Computed values

crystal & symmetry & functional & remark & E$_{mix}$ (ref. Zr$_2$InAs and Zr$_2$InC, both R3m) [meV atom⁻¹] \\
\hline
Zr$_6$In$_3$C$_2$As & Cm & optB86b-vdW & doubtful: it includes the strain energy of another functional's geometry & 58.2 \\